PBEsol gives AgIBr6 in Fm-3m, no. 225 a N(E) within ~0.2 eV of E_F of 0.325 states/eV per atom, a Voigt–Reuss–Hill shear modulus of 8.73 GPa, a Hill Young's modulus E_H of 23.86 GPa, an elastic constant C11 of 64.99 GPa, an elastic constant C12 of 12.07 GPa and an elastic constant C44 of 3.21 GPa. r2SCAN gives Ta3NbCN3 in Pm, no. 6 a N(E) within ~0.2 eV of E_F of 0.411 states/eV per atom. WC predicts that the molybdenum phosphide Mo2P3 in P-6m2, no. 187 (biaxially strained by +2.25% in the (0001) plane) has a N(E) within ~0.2 eV of E_F of 0.206 states/eV per atom. PBEsol gives Sn2Si2Ge in R3m, no. 160 (uniaxially strained by -2.4% along [0001]) a N(E) within ~0.2 eV of E_F of 0.058 states/eV per atom, a strain energy of 5.657 meV/atom and a uniaxial stress (+ tensile, − compressive) of -2.886 GPa. vdW-DF2 gives the barium strontium tantalum oxide BaSrTa2O6 in P4/mmm, no. 123 a N(E) within ~0.2 eV of E_F of 0.282 states/eV per atom, a Voigt–Reuss–Hill shear modulus of 81.13 GPa, a Hill Young's modulus E_H of 209.2 GPa, an elastic constant C11 of 320.1 GPa, an elastic constant C12 of 87.76 GPa and an elastic constant C13 of 89.36 GPa. vdW-DF-C09 gives MoCo3 in P63/mmc (on the lattice of MoRh3) a N(E) within ~0.2 eV of E_F of 1.053 states/eV per atom, a spin polarisation near the Fermi level of -8.29 % and a maximum local spin moment of 0.549 Bohr magnetons. r2SCAN+rVV10 gives intermetallic CaLa2Cu in R-3m, no. 166 a N(E) within ~0.2 eV of E_F of 1.342 states/eV per atom and a Fermi velocity averaged over the Fermi surface of 2.095 10⁵ m/s. LDA predicts that L1₂-ordered Pt3Ag (biaxially strained by +0.8% in the (001) plane) (remark: doubtful) has a N(E) within ~0.2 eV of E_F of 0.892 states/eV per atom.